FeTa2V (P4/mmm, no. 123)
functional: DFT (PBEsol)
lowest optical phonon at the zone centre (negative if imaginary): 106.7 cm⁻¹

F6LiRbSn (P312, no. 149)
functional: SevenNet-l3i5 (machine-learned potential)
lowest optical phonon at the zone centre (negative if imaginary): 66.71 cm⁻¹

La2Rh2Bi (P4/mbm)
functional: DFT (PBEsol)
lowest optical phonon at the zone centre (negative if imaginary): 45.69 cm⁻¹

As2MnSc6 (P-62m, no. 189)
functional: DFT (PBEsol)
lowest optical phonon at the zone centre (negative if imaginary): 106.9 cm⁻¹